When a Ga atom (bonded to 5 O; 2.71 Å from the defect) at an O vacancy holding two H (charge +2; as one H on metal and a hydroxyl; the missing O was bonded to 3 Ga; nearest metals Ga at 1.9 Å, Ga at 2.3 Å, Ga at 2.5 Å, Ga at 2.7 Å and Ga at 2.9 Å) in amorphous Ga2O3 is calculated with r2SCAN meta-GGA (remark: such values missed their lab check; a learned potential made the glass), the gallium-71 quadrupolar coupling C_Q is 20.9 MHz and the asymmetry parameter η of the electric field gradient tensor is 0.67.